When Co on Si's site in diamond cubic Si (Fd-3m) (charge -2, spin 3/2, about Td symmetry, nucleus: Si with 4 Si at 2.35 to 2.36 Å, 5.94 Å from the atom with the most spin, mean of 12 alike) is calculated with DD-PBE0 on HSE06 geometries (remark: sensitive to the k-mesh; the isotropic part lacks core polarization), the isotropic HFCC of ²⁹Si is -7.07 MHz and the ²⁹Si anisotropic HFCC A_aniso (A∥ = A_iso + 2A_aniso) is -0.72 MHz.